Relaxed structures from a DFT study of interstitial O near the interface of amorphous HfO2 on amorphous Al2O3

They can include metastable forms and reference structures, such as a clean host or a free molecule. Learned potentials proposed many of the starting structures, and made any amorphous part.

A periodic cell (Al52Hf40O159, charge -2), relaxed in r2SCAN:
251
Lattice="11 0 0 0 11 0 0 0 23.3476" pbc="T T T"
Al 3.305 7.177 0.014
O 0.758 4.531 0.159
Hf 0.047 6.572 0.259
Hf 1.202 9.522 0.323
Hf 4.712 2.311 0.431
O 2.429 0.189 0.519
O 9.671 3.095 0.524
O 3.759 5.473 0.532
O 7.085 7.258 0.658
Hf 8.175 1.845 0.786
Hf 4.514 10.002 0.969
Hf 8.042 8.956 1.083
O 1.739 7.628 1.172
O 10.013 8.217 1.162
O 4.42 7.847 1.321
O 8.597 10.984 1.453
O 7.491 4.987 1.599
O 1.003 1.956 1.687
Hf 5.373 5.847 1.841
O 6.306 9.844 1.817
O 5.081 3.772 1.941
O 4.414 1.16 2.002
O 10.191 5.637 2.02
Hf 0.084 3.787 2.161
O 0.853 9.906 2.322
O 7.058 1.772 2.576
O 3.418 9.944 2.648
Hf 2.366 0.752 2.763
O 1.65 4.447 3.054
Hf 2.884 8.007 3.083
Hf 10.64 8.421 3.146
O 8.444 9.064 3.169
Hf 8.451 5.279 3.343
O 3.898 6.292 3.305
Hf 7.391 10.922 3.39
O 9.564 3.489 3.542
O 6.599 6.47 3.499
Hf 5.307 2.64 3.644
O 1.14 7.253 3.703
O 3.486 1.874 4.12
O 9.429 6.992 4.166
O 7.112 3.968 4.342
O 9 0.572 4.473
O 1.293 0.841 4.453
O 4.549 4.251 4.583
Hf 2.649 5.14 4.616
Hf 7.48 7.949 4.737
O 6.376 9.752 4.726
O 3.228 8.499 4.973
O 10.771 9.19 4.997
O 6.495 1.54 5.091
Hf 8.422 2.515 5.058
Hf 10.803 0.132 5.522
O 1.932 3.502 5.557
Hf 5.751 5.561 5.63
O 7.78 6.053 5.729
O 5.78 7.588 5.872
O 4.223 0.254 5.957
O 1.375 6.064 6.024
Hf 2.683 1.624 6.144
O 10.091 5.097 6.089
Hf 10.588 7.188 6.057
Hf 4.646 9.283 6.05
O 10.314 2.1 6.179
O 8.59 8.62 6.225
O 3.854 5.842 6.481
O 1.429 0.035 6.852
O 4.379 2.828 6.917
O 8.136 3.197 6.906
Hf 0.669 4.146 6.997
Hf 5.667 1.227 7.147
O 0.959 8.216 7.312
O 7.758 0.849 7.438
O 6.324 5.012 7.501
Hf 8.467 5.133 7.472
O 9.929 10.643 7.459
Hf 7.942 9.857 7.573
Hf 2.615 6.988 7.678
O 5.907 10.144 7.651
O 1.638 2.48 7.826
O 9.655 6.927 7.834
O 3.724 8.745 7.87
Hf 9.439 1.818 8.09
O 3.786 0.764 8.428
O 10.11 3.827 8.401
O 1.524 5.355 8.38
Hf 0.679 9.911 8.403
Hf 4.898 4.046 8.565
O 5.949 2.321 8.874
O 4.149 5.908 9.255
O 8.371 9.201 9.339
O 0.065 0.875 9.379
O 8.398 5.497 9.514
Hf 4.307 10.062 9.493
Hf 2.225 1.621 9.584
O 3.244 3.494 9.737
O 2.135 10.364 9.757
O 2.305 7.333 9.897
Hf 9.45 7.359 9.855
O 0.002 8.705 9.947
O 8.86 2.21 9.965
O 5.757 8.516 9.981
O 5.978 0.036 10.34
Hf 2.228 5.236 10.258
Hf 9.627 4.073 10.505
O 0.784 3.876 10.612
O 5.822 4.074 10.577
Hf 4.506 7.199 10.823
Hf 5.629 2.016 10.896
O 3.795 1.23 10.976
O 10.503 6.085 11.016
Hf 7.261 9.623 11.06
Hf 10.27 0.845 11.295
O 3.656 9.014 11.263
O 8.376 7.87 11.482
Hf 1.568 8.942 11.489
O 1.472 1.573 11.64
O 8.435 0.123 11.718
Al 6.645 4.842 11.88
O 8.361 4.513 12.037
O 3.177 5.949 11.95
O 6.134 6.535 11.957
O 10.173 2.678 12.085
O 0.051 10.179 12.09
Al 0.835 3.235 12.284
O 6.766 1.879 12.519
Al 3.123 1.706 12.619
O 4.572 2.855 12.843
Al 10.654 6.293 12.784
O 1.086 7.394 12.819
Al 7.454 7.353 12.961
O 6.804 9.085 12.989
O 0.464 4.789 13.199
Al 8.21 1.237 13.342
O 2.028 9.99 13.364
O 4.217 0.458 13.46
O 2.149 3.063 13.464
O 8.989 6.405 13.621
Al 2.667 6.566 13.582
O 9.88 0.697 13.702
O 6.551 4.514 13.651
Al 5.599 1.48 13.921
Al 0.405 10.62 13.926
Al 8.302 4.491 13.99
O 3.673 8.026 13.974
Al 4.955 4.021 14.188
O 8.67 2.775 14.289
O 4.228 5.579 14.318
Al 3.583 9.925 14.254
O 7.013 0.431 14.466
O 6.681 7.198 14.691
Al 6.751 9.693 14.671
Al 1.444 4.15 14.769
O 0.888 1.182 14.899
Al 10.241 2.073 14.95
Al 4.888 7.121 14.946
O 1.896 5.892 15.097
O 10.755 9.587 15.233
O 5.246 2.613 15.296
O 5.13 9.583 15.336
O 10.816 3.756 15.463
O 8.155 9.1 15.594
O 3.114 10.912 15.73
O 8.372 5.147 15.813
Al 8.171 7.209 15.819
Al 2.208 1.391 16.03
O 2.424 3.252 16.027
O 9.941 7.022 16.234
O 9.664 1.129 16.329
Al 9.279 10.332 16.337
Al 10.218 5.155 16.497
Al 0.025 8.396 16.518
O 4.292 7.136 16.612
Al 2.312 6.261 16.834
Al 4.369 10.415 16.941
Al 5.543 2.553 17.108
O 5.731 4.584 17.069
O 1.621 7.922 17.157
Al 7.477 4.661 17.32
O 7.342 2.822 17.355
O 0.743 5.498 17.364
O 7.281 7.082 17.417
O 5.341 0.808 17.485
Al 8.543 1.6 17.565
O 10.299 9.627 17.646
O 7.989 10.938 17.589
O 2.422 1.558 17.755
Al 2.528 3.394 17.829
Al 5.557 7.595 17.756
O 5.436 9.316 17.949
O 9.672 4.386 18.025
O 3.125 5.208 18.04
O 2.945 10.099 18.16
O 4.281 3.131 18.535
Al 4.836 4.954 18.528
Al 6.723 10.329 18.616
Al 2.115 8.69 18.671
O 1.174 3.514 19.011
Al 0.177 4.995 19.031
O 9.167 2.009 19.144
O 7.64 5.141 19.067
Al 2.664 0.51 19.235
O 5.316 6.596 19.174
Al 7.939 6.997 19.239
Al 10.659 10.347 19.223
O 7.491 8.884 19.434
O 9.64 7.043 19.541
O 0.817 0.61 19.552
Al 8.815 3.831 19.563
O 0.694 8.999 19.688
O 3.041 7.91 19.926
O 1.042 6.248 20
O 6.681 0.42 20.11
Al 0.965 2.262 20.229
O 5.329 4.454 20.312
O 2.705 1.931 20.375
Al 3.925 3.182 20.393
O 9.416 10.724 20.391
Al 8.248 1.262 20.513
Al 10.969 7.588 20.466
O 3.782 10.624 20.516
O 10.235 4.223 20.58
O 7.789 3.023 20.804
Al 2.649 6.302 20.756
Al 5.717 6.119 20.985
O 7.244 7.02 21.009
O 2.951 4.531 21.131
Al 3.974 8.879 21.13
Al 7.221 8.767 21.163
Al 5.263 0.315 21.258
O 5.043 2.254 21.439
Al 6.367 3.513 21.618
O 5.639 9.384 21.589
O 4.308 6.982 21.714
O 0.47 2.421 21.942
Al 9.535 10.619 22.135
O 0.07 8.123 22.188
O 8.497 1.029 22.291
Al 10.376 3.888 22.364
O 6.401 5.118 22.417
O 1.935 6.37 22.428
O 8.354 9.318 22.435
O 9.442 5.571 22.74
O 3.108 8.983 22.772
Al 2.508 4.589 22.905
O 0.07 10.961 22.885
O 5.183 0.413 23.042
Al 1.369 1.582 23.292
O 6.638 2.747 23.277
O 2.835 2.831 23.256
Al 7.775 5.75 23.339

A periodic cell (Al52Hf40O159, charge -2), relaxed in r2SCAN:
251
Lattice="11 0 0 0 11 0 0 0 23.3476" pbc="T T T"
Al 3.301 7.178 0.025
O 0.76 4.53 0.159
Hf 0.045 6.569 0.258
Hf 1.204 9.524 0.326
Hf 4.72 2.299 0.431
O 2.432 0.189 0.515
O 9.671 3.09 0.524
O 3.75 5.475 0.542
O 7.093 7.274 0.628
Hf 8.181 1.835 0.79
Hf 4.517 10.002 0.98
Hf 8.052 8.962 1.107
O 1.738 7.629 1.173
O 10.019 8.214 1.165
O 4.423 7.845 1.328
O 8.602 10.979 1.45
O 7.487 5.004 1.603
O 1.006 1.958 1.682
Hf 5.371 5.832 1.838
O 6.305 9.842 1.835
O 5.079 3.762 1.936
O 4.412 1.15 1.998
O 10.191 5.637 2.019
Hf 0.077 3.785 2.162
O 0.85 9.911 2.32
O 7.049 1.766 2.562
O 3.41 9.94 2.646
Hf 2.358 0.746 2.763
O 1.644 4.439 3.053
Hf 2.899 7.998 3.085
Hf 10.656 8.406 3.146
O 8.443 9.069 3.18
O 3.904 6.281 3.311
Hf 8.444 5.279 3.357
Hf 7.37 10.926 3.411
O 9.552 3.489 3.54
O 6.585 6.478 3.491
Hf 5.303 2.63 3.647
O 1.158 7.241 3.705
O 3.493 1.841 4.131
O 9.433 6.991 4.156
O 7.089 3.957 4.329
O 1.275 0.857 4.438
O 8.999 0.579 4.455
O 4.525 4.233 4.581
Hf 2.63 5.141 4.623
Hf 7.476 7.948 4.734
O 6.379 9.752 4.76
O 3.237 8.507 4.966
O 10.768 9.189 4.986
O 6.497 1.51 5.062
Hf 8.403 2.511 5.054
Hf 10.79 0.135 5.496
O 1.922 3.496 5.561
Hf 5.731 5.563 5.596
O 7.778 6.032 5.682
O 5.793 7.587 5.89
O 4.205 0.229 6.008
O 1.34 6.043 6.033
Hf 2.685 1.627 6.15
O 10.065 5.077 6.082
Hf 10.557 7.183 6.062
Hf 4.633 9.259 6.084
O 10.3 2.099 6.179
O 8.593 8.595 6.225
O 3.831 5.872 6.435
O 1.42 0.029 6.829
O 4.385 2.791 6.91
O 8.097 3.174 6.904
Hf 0.64 4.12 6.997
Hf 5.649 1.204 7.182
O 0.939 8.208 7.29
O 7.743 0.821 7.434
O 9.909 10.622 7.421
O 6.314 5.017 7.452
Hf 8.451 5.118 7.457
Hf 7.926 9.832 7.573
Hf 2.574 6.957 7.67
O 5.887 10.126 7.706
O 1.625 2.465 7.83
O 9.63 6.919 7.828
O 3.696 8.712 7.881
Hf 9.42 1.797 8.083
O 10.066 3.807 8.4
O 1.527 5.301 8.379
Hf 0.66 9.921 8.357
O 3.736 0.755 8.506
Hf 4.952 4.036 8.581
O 5.874 2.21 8.928
O 4.108 5.893 9.236
O 0.022 0.839 9.344
O 8.352 9.214 9.355
O 8.396 5.503 9.487
Hf 4.279 10.039 9.512
Hf 2.18 1.647 9.612
O 3.299 3.464 9.749
O 2.09 10.339 9.764
O 2.206 7.297 9.869
Hf 9.399 7.321 9.863
O 10.969 8.679 9.896
O 8.864 2.155 9.974
O 5.742 8.515 9.983
O 5.992 4.11 10.346
Hf 2.226 5.189 10.262
O 5.829 0.04 10.504
Hf 9.534 4.046 10.525
O 0.826 3.766 10.552
Hf 4.511 7.16 10.8
Hf 5.464 2.12 10.985
O 10.491 6.028 11.016
Hf 7.205 9.639 11.069
O 3.641 1.298 11.151
O 3.598 8.957 11.242
Hf 10.228 0.829 11.277
Hf 1.499 8.861 11.337
O 8.322 7.832 11.474
O 1.268 1.439 11.612
O 8.376 0.139 11.758
O 3.137 6.015 11.941
O 6.058 6.478 11.949
O 8.192 4.407 11.997
Al 6.39 4.686 11.987
O 10.155 2.703 12.083
O 0.017 10.096 12.098
Al 0.865 3.168 12.236
O 4.906 3.622 12.503
O 6.646 1.85 12.616
Al 2.755 1.169 12.715
Al 10.72 6.253 12.773
O 1.077 7.443 12.835
Al 7.409 7.254 12.933
O 6.775 9.053 12.965
O 0.625 4.759 13.121
Al 8.187 1.234 13.322
O 2.131 10.45 13.254
O 2.211 2.875 13.395
O 4.295 0.573 13.565
O 9.058 6.306 13.566
Al 2.686 6.614 13.596
O 9.888 0.728 13.668
O 6.664 4.805 13.842
Al 8.361 4.519 13.946
Al 0.37 10.657 13.886
O 3.531 8.17 14.025
Al 5.704 1.431 14.106
Al 5.052 4.248 14.171
O 8.646 2.782 14.279
O 4.27 5.798 14.336
Al 3.602 9.998 14.276
O 7.091 0.366 14.534
Al 1.503 4.09 14.706
O 6.71 7.339 14.724
Al 6.811 9.595 14.666
O 0.86 1.195 14.939
Al 10.224 2.099 14.935
Al 4.868 7.373 14.991
O 1.915 5.853 15.08
O 5.249 2.764 15.187
O 10.823 9.604 15.203
O 5.155 9.521 15.325
O 10.831 3.787 15.389
O 8.231 9.103 15.619
O 3.082 10.866 15.758
O 8.42 5.197 15.85
Al 8.197 7.224 15.868
O 2.439 3.229 16.015
Al 2.198 1.373 16.056
O 9.979 7.049 16.228
O 9.63 1.152 16.309
Al 9.303 10.362 16.333
Al 10.239 5.163 16.485
Al 0.055 8.423 16.497
O 4.303 7.238 16.664
Al 2.304 6.26 16.816
Al 5.512 2.651 17.026
Al 4.387 10.436 16.962
O 5.734 4.621 17.063
O 1.637 7.929 17.147
O 5.25 0.929 17.24
O 7.323 2.834 17.295
Al 7.491 4.657 17.297
O 0.754 5.499 17.36
Al 8.501 1.604 17.547
O 7.299 7.126 17.459
O 10.339 9.666 17.627
O 8 10.927 17.609
O 2.399 1.56 17.775
Al 2.53 3.403 17.823
Al 5.578 7.639 17.801
O 9.705 4.364 18.017
O 3.141 5.224 18.008
O 5.512 9.384 17.986
O 2.982 10.102 18.185
O 4.278 3.156 18.527
Al 4.841 4.977 18.53
Al 2.136 8.686 18.665
Al 6.875 10.224 18.713
O 1.195 3.536 19.02
Al 0.18 5.011 19.03
O 7.657 5.119 19.043
O 9.138 2.01 19.121
O 5.331 6.61 19.198
Al 10.681 10.359 19.223
Al 2.667 0.516 19.256
Al 7.974 6.945 19.261
O 9.684 6.966 19.535
O 7.589 8.82 19.51
O 0.828 0.619 19.581
Al 8.838 3.821 19.551
O 0.7 8.993 19.671
O 3.056 7.916 19.932
O 1.075 6.248 19.994
O 6.699 0.41 20.094
Al 0.983 2.283 20.237
O 5.353 4.452 20.307
O 2.72 1.94 20.382
Al 3.944 3.186 20.386
O 9.425 10.732 20.381
Al 8.258 1.272 20.515
Al 10.992 7.578 20.46
O 3.79 10.629 20.535
O 10.251 4.208 20.579
O 7.813 3.033 20.816
Al 2.667 6.306 20.766
Al 5.713 6.103 21.008
O 7.271 6.956 21.038
O 2.979 4.536 21.135
Al 3.982 8.882 21.14
Al 7.244 8.696 21.231
Al 5.282 0.309 21.255
O 5.066 2.243 21.422
Al 6.38 3.505 21.625
O 5.663 9.364 21.562
O 4.314 6.982 21.726
O 0.48 2.422 21.947
Al 9.54 10.615 22.129
O 0.07 8.116 22.179
O 8.496 1.02 22.287
Al 10.377 3.884 22.367
O 6.374 5.102 22.448
O 1.938 6.369 22.43
O 8.377 9.308 22.45
O 9.441 5.562 22.738
O 3.117 8.982 22.777
Al 2.512 4.587 22.908
O 0.074 10.954 22.878
O 5.197 0.397 23.037
Al 1.381 1.586 23.292
O 6.644 2.733 23.276
O 2.848 2.83 23.252
Al 7.771 5.753 23.335

A periodic cell (Al52Hf40O159), relaxed in r2SCAN:
251
Lattice="11 0 0 0 11 0 0 0 23.3476" pbc="T T T"
Al 3.311 7.166 0.034
O 0.757 4.519 0.152
Hf 0.049 6.557 0.257
Hf 1.198 9.505 0.337
Hf 4.699 2.283 0.431
O 2.425 0.172 0.528
O 9.673 3.084 0.513
O 3.752 5.457 0.54
O 7.117 7.272 0.616
Hf 8.172 1.843 0.813
Hf 4.514 9.994 0.991
Hf 8.066 8.953 1.102
O 1.739 7.612 1.184
O 10.042 8.222 1.158
O 4.424 7.826 1.344
O 8.594 10.982 1.468
O 7.479 4.986 1.596
O 0.988 1.943 1.669
Hf 5.364 5.812 1.845
O 6.31 9.826 1.82
O 5.062 3.744 1.94
O 4.416 1.125 1.997
O 10.188 5.634 2.016
Hf 0.067 3.768 2.145
O 0.861 9.884 2.336
O 7.062 1.763 2.609
Hf 2.336 0.715 2.742
O 3.419 9.92 2.669
O 1.65 4.419 3.028
Hf 2.893 7.979 3.092
Hf 10.655 8.359 3.149
O 8.438 9.044 3.18
O 3.904 6.264 3.33
Hf 8.438 5.269 3.351
Hf 7.356 10.892 3.392
O 9.538 3.474 3.526
O 6.587 6.457 3.487
Hf 5.285 2.616 3.643
O 1.156 7.193 3.724
O 3.473 1.813 4.111
O 9.429 6.973 4.164
O 7.065 3.945 4.326
O 1.245 0.838 4.417
O 8.963 0.538 4.474
O 4.507 4.219 4.581
Hf 2.609 5.107 4.589
Hf 7.472 7.924 4.735
O 6.341 9.722 4.738
Hf 8.39 2.487 5.021
O 3.224 8.448 4.99
O 10.771 9.148 4.993
O 6.446 1.508 5.101
Hf 10.764 0.101 5.482
O 1.861 3.48 5.523
Hf 5.759 5.522 5.59
O 7.79 5.997 5.67
O 5.753 7.529 5.866
O 4.133 0.208 6.083
Hf 2.615 1.61 6.064
O 10.123 5.095 6.093
O 1.425 6.04 6.067
Hf 10.607 7.166 6.067
Hf 4.638 9.242 6.052
O 10.302 2.069 6.157
O 8.561 8.588 6.231
O 3.9 5.635 6.662
O 1.409 0.005 6.813
O 4.283 2.762 6.864
O 8.137 3.176 6.858
Hf 0.663 4.103 7.021
Hf 5.629 1.223 7.144
O 0.962 8.178 7.323
O 9.896 10.618 7.41
O 7.716 0.827 7.458
O 6.357 5.005 7.474
Hf 8.476 5.108 7.454
Hf 7.917 9.835 7.574
Hf 2.596 6.909 7.724
O 5.877 10.106 7.673
O 1.64 2.417 7.824
O 9.636 6.917 7.829
O 3.72 8.664 7.876
Hf 9.411 1.795 8.047
Hf 0.651 9.907 8.343
O 10.071 3.804 8.393
Hf 4.779 4.156 8.386
O 1.544 5.26 8.424
O 3.951 0.845 8.74
O 5.965 2.483 8.729
O 0.025 0.82 9.331
O 4.063 5.934 9.281
O 8.365 9.212 9.352
O 8.387 5.481 9.498
Hf 4.301 9.938 9.461
Hf 2.163 1.623 9.635
O 3.286 3.433 9.737
O 2.127 10.333 9.707
O 2.141 7.256 9.945
Hf 9.411 7.317 9.855
O 10.965 8.693 9.904
O 8.878 2.154 9.951
O 5.773 8.461 10.018
Hf 2.192 5.181 10.329
O 5.879 0.006 10.39
O 0.794 3.726 10.545
Hf 9.525 4.037 10.516
Hf 5.336 2.015 10.591
O 5.655 4.106 10.603
Hf 4.559 7.107 10.876
O 10.509 6.019 10.995
Hf 7.232 9.62 11.054
Hf 10.21 0.804 11.23
O 3.591 1.307 11.239
O 3.615 8.915 11.222
Hf 1.5 8.853 11.345
O 8.345 7.848 11.481
O 1.213 1.416 11.618
O 8.342 0.17 11.755
O 8.207 4.44 12.032
O 3.21 5.931 12.02
O 6.109 6.466 12.038
O 6.84 1.969 12.077
O 10.104 2.657 12.101
Al 6.44 4.671 12.059
O 10.96 10.085 12.096
Al 0.812 3.147 12.229
Al 2.673 1.176 12.75
O 5.705 2.663 12.745
Al 10.727 6.26 12.753
O 1.106 7.427 12.822
Al 7.455 7.303 12.968
O 6.791 9.085 12.978
O 0.596 4.747 13.087
O 2.083 10.416 13.215
Al 8.18 1.322 13.255
O 2.209 2.906 13.339
O 9.071 6.332 13.557
Al 2.745 6.605 13.639
O 4.136 0.663 13.736
O 9.795 0.695 13.735
O 6.613 4.712 13.895
Al 0.308 10.645 13.862
Al 8.372 4.563 13.963
O 3.514 8.202 14.009
O 6.901 0.582 14.337
Al 5.46 1.631 14.254
O 8.594 2.806 14.262
Al 3.513 10.008 14.284
O 4.353 5.906 14.511
Al 6.79 9.799 14.602
Al 1.496 4.068 14.664
O 6.742 7.318 14.75
O 0.852 1.195 14.869
Al 10.193 2.112 14.912
Al 4.892 7.576 15.026
O 1.919 5.822 15.061
Al 5.412 4.692 15.153
O 10.805 9.632 15.224
O 10.803 3.804 15.34
O 5.16 9.537 15.277
O 5.178 2.908 15.435
O 8.178 9.259 15.574
O 8.424 5.195 15.808
O 2.974 10.733 15.815
Al 8.181 7.359 15.887
Al 2.161 1.314 16.049
O 2.363 3.176 15.985
O 9.947 7.103 16.213
O 9.637 1.231 16.339
Al 9.323 10.431 16.338
Al 10.215 5.184 16.429
Al 0.043 8.458 16.515
O 4.322 7.415 16.698
Al 2.233 6.249 16.798
O 5.862 4.947 16.909
Al 4.329 10.299 16.988
O 5.247 0.767 17.166
Al 5.487 2.435 17.165
O 1.615 7.921 17.153
Al 7.637 4.669 17.339
O 0.693 5.513 17.349
O 7.231 2.862 17.384
O 7.368 7.226 17.499
Al 8.503 1.668 17.579
O 10.327 9.703 17.638
O 8.002 10.991 17.611
O 2.475 1.545 17.756
Al 2.525 3.386 17.77
Al 5.624 7.666 17.83
O 9.579 4.373 17.944
O 3.185 5.187 17.868
O 5.544 9.391 18.048
O 2.976 10.071 18.232
O 4.395 3.184 18.425
Al 4.892 5.015 18.455
Al 2.122 8.656 18.687
Al 6.92 10.238 18.731
O 1.165 3.557 18.948
Al 0.145 5.061 19.032
O 9.135 2.062 19.147
O 7.622 5.149 19.077
O 5.318 6.614 19.188
Al 10.69 10.382 19.239
Al 2.681 0.511 19.264
Al 8.023 6.98 19.276
O 9.746 6.87 19.509
O 7.69 8.862 19.539
O 0.852 0.639 19.563
Al 8.817 3.853 19.593
O 0.679 8.992 19.672
O 1.128 6.26 19.963
O 3.059 7.928 19.959
O 6.708 0.447 20.087
Al 0.996 2.318 20.198
O 2.749 2.004 20.293
O 5.357 4.456 20.272
Al 3.978 3.224 20.387
O 9.448 10.79 20.398
Al 8.269 1.296 20.541
Al 0.016 7.561 20.463
O 10.267 4.24 20.551
O 3.779 10.659 20.561
Al 2.694 6.321 20.793
O 7.837 3.061 20.87
Al 5.726 6.107 20.992
O 7.279 6.978 21.015
O 2.988 4.544 21.129
Al 7.262 8.713 21.242
Al 3.985 8.9 21.151
Al 5.292 0.316 21.258
O 5.072 2.255 21.421
O 5.675 9.381 21.529
Al 6.384 3.507 21.653
O 4.329 6.979 21.732
O 0.481 2.427 21.91
Al 9.546 10.64 22.145
O 0.075 8.1 22.174
O 8.48 1.025 22.313
Al 10.378 3.882 22.355
O 6.384 5.112 22.43
O 1.941 6.362 22.437
O 8.399 9.319 22.452
O 9.444 5.551 22.727
O 3.125 8.973 22.792
Al 2.51 4.572 22.906
O 0.087 10.967 22.887
O 5.187 0.389 23.036
O 2.832 2.808 23.232
Al 1.351 1.561 23.277
O 6.627 2.732 23.301
Al 7.778 5.742 23.338
